First-principles data

We ran HSE06 hybrid DFT on neutral Al on the Ga site (site 2 of 5) in ordered Ga0.875Al0.125Sb (Pmm2) (32-atom simulation cell) and found that its calculated widest band gap in the vicinity of the Fermi level is 0.885 eV and its calculated E_gap (HOMO-LUMO) is 0.885 eV.

When the KTiPSe5(1 1 0) surface (C2/m) (13.5 Å slab) is calculated with r2SCAN meta-GGA, the electron affinity is 4.72 eV.